Calculated properties

1. orthorhombic NiRhSn4Sr2 (#38): r2SCAN meta-GGA occupation n_5p per Sn atom 3.0, occupied Sn 5p band centre relative to EF -2.85 eV
2. orthorhombic SnTi5 (#65): r2SCAN meta-GGA occupation n_3d per Ti atom 2.9, occupied Ti 3d band centre relative to EF -1.33 eV, occupation n_5s per Sn atom 1.4, occupied Sn 5s band centre relative to EF -8.28 eV, occupation n_5p per Sn atom 3.4, occupied Sn 5p band centre relative to EF -3.10 eV
3. orthorhombic B2Os2Sm (#70): r2SCAN meta-GGA occupation n_5d per Sm atom 2.0, occupied Sm 5d band centre relative to EF -2.78 eV, occupation n_5d per Os atom 6.9, occupied Os 5d band centre relative to EF -2.94 eV, occupation n_2p per B atom 2.5, occupied B 2p band centre relative to EF -3.69 eV
4. orthorhombic Al3CaCu (#62): r2SCAN meta-GGA occupation n_3d per Cu atom 9.7, occupied Cu 3d band centre relative to EF -4.12 eV, occupation n_3p per Al atom 2.5, occupied Al 3p band centre relative to EF -3.20 eV
5. orthorhombic Cu4Ga4Y3 (#71): r2SCAN meta-GGA occupation n_4p per Ga atom 2.6, occupied Ga 4p band centre relative to EF -2.16 eV
6. monoclinic AlGa3Ni6 (#11): r2SCAN meta-GGA occupation n_3d per Ni atom 8.9, occupied Ni 3d band centre relative to EF -2.09 eV, occupation n_4s per Ga atom 1.1, occupied Ga 4s band centre relative to EF -7.77 eV, occupation n_4p per Ga atom 2.5, occupied Ga 4p band centre relative to EF -4.59 eV
7. trigonal Cl6HfKNa (#163): r2SCAN+rVV10 occupation n_3p per K atom 6.0, K 3p-band center vs. VBM (occupied states) -10.88 eV, occupation n_5d per Hf atom 2.4, occupation n_3p per Cl atom 5.5, Cl 3p-band center vs. VBM (occupied states) -1.12 eV
8. hexagonal CeHPo (#187): r2SCAN meta-GGA occupation n_6p per Po atom 4.3, Po 6p-band center vs. VBM (occupied states) -2.35 eV
9. monoclinic N4NbTi2Zr (#10): r2SCAN meta-GGA occupation n_2p per N atom 4.2, occupied N 2p band centre relative to EF -5.60 eV
10. cubic AgCl6IrRb2 (#225): r2SCAN+rVV10 occupation n_4p per Rb atom 6.0, Rb 4p-band center vs. VBM (occupied states) -9.90 eV, occupation n_4d per Ag atom 9.8, Ag 4d-band center vs. VBM (occupied states) -2.89 eV, occupation n_5d per Ir atom 7.4, Ir 5d-band center vs. VBM (occupied states) -2.04 eV
11. monoclinic Au2Ho7Te2 (#12): r2SCAN meta-GGA occupation n_5p per Te atom 4.5, occupied Te 5p band centre relative to EF -4.27 eV
12. rhombohedral O8Pa3Th (#166): r2SCAN meta-GGA occupation n_5f per Pa atom 1.7, occupied Pa 5f band centre relative to EF -2.96 eV, occupation n_2p per O atom 4.6, occupied O 2p band centre relative to EF -6.16 eV
13. monoclinic AgO6PuRh (#15): r2SCAN meta-GGA occupation n_5f per Pu atom 4.8, occupied Pu 5f band centre relative to EF -2.67 eV, occupation n_2p per O atom 4.6, occupied O 2p band centre relative to EF -4.01 eV
14. cubic CeMgZn2 (#225): r2SCAN meta-GGA occupation n_5d per Ce atom 3.6, occupied Ce 5d band centre relative to EF -2.09 eV, occupation n_4f per Ce atom 1.2, occupied Ce 4f band centre relative to EF -0.43 eV, occupation n_3d per Zn atom 9.9, occupied Zn 3d band centre relative to EF -7.44 eV
15. orthorhombic CaPtY (#62): r2SCAN meta-GGA occupation n_4d per Y atom 2.2, occupied Y 4d band centre relative to EF -2.13 eV, occupation n_5d per Pt atom 9.2, occupied Pt 5d band centre relative to EF -3.39 eV
16. monoclinic KO6OsY2 (#14): r2SCAN meta-GGA occupation n_3p per K atom 5.9, K 3p-band center vs. VBM (occupied states) -12.77 eV, occupation n_4d per Y atom 1.1, Y 4d-band center vs. VBM (occupied states) -3.82 eV, occupation n_5d per Os atom 5.2, Os 5d-band center vs. VBM (occupied states) -4.29 eV
17. orthorhombic O7SbTl3 (#63): r2SCAN meta-GGA occupation n_6s per Tl atom 0.8, occupied Tl 6s band centre relative to EF -5.29 eV, occupation n_6p per Tl atom 0.7, occupied Tl 6p band centre relative to EF -2.99 eV, occupation n_5s per Sb atom 0.7, occupied Sb 5s band centre relative to EF -7.97 eV
18. tetragonal Ba3S5Ti (#140): r2SCAN+rVV10 occupation n_5p per Ba atom 6.0, Ba 5p-band center vs. VBM (occupied states) -12.37 eV, occupation n_3d per Ti atom 2.7, occupation n_3p per S atom 5.1, S 3p-band center vs. VBM (occupied states) -2.08 eV
19. tetragonal LaTe2 (#129): r2SCAN+rVV10 occupation n_5d per La atom 1.9, occupation n_4f per La atom 0.2, occupied La 4f band centre relative to EF -1.99 eV, occupation n_5s per Te atom 1.7, occupied Te 5s band centre relative to EF -11.32 eV, occupation n_5p per Te atom 4.3
20. C16H10AgF6N4O2Sb (P-1): r2SCAN+rVV10 occupation n_4d per Ag atom 9.8, Ag 4d-band center vs. VBM (occupied states) -1.05 eV, occupation n_5s per Sb atom 0.6, Sb 5s-band center vs. VBM (occupied states) -9.66 eV, occupation n_5p per Sb atom 0.8, Sb 5p-band center vs. VBM (occupied states) -6.53 eV
21. tetragonal AsNdORu (#129): r2SCAN meta-GGA occupation n_4p per As atom 3.5, occupied As 4p band centre relative to EF -3.92 eV, occupation n_2p per O atom 4.8, occupied O 2p band centre relative to EF -4.06 eV
22. monoclinic AgH3IN (#11): r2SCAN+rVV10 occupation n_4d per Ag atom 9.9, Ag 4d-band center vs. VBM (occupied states) -2.77 eV, occupation n_2p per N atom 4.3, N 2p-band center vs. VBM (occupied states) -6.24 eV, occupation n_1s per H atom 0.5, H 1s-band center vs. VBM (occupied states) -7.57 eV
23. monoclinic Br2Cl6K3W (#12): r2SCAN+U+rVV10 occupation n_3p per K atom 6.0, K 3p-band center vs. VBM (occupied states) -12.18 eV, occupation n_5d per W atom 4.1, occupation n_4p per Br atom 5.8, Br 4p-band center vs. VBM (occupied states) -0.33 eV, occupation n_3p per Cl atom 5.4
24. Mg7In2Ga (P3m1): r2SCAN meta-GGA occupation n_4p per Ga atom 3.9, occupied Ga 4p band centre relative to EF -2.32 eV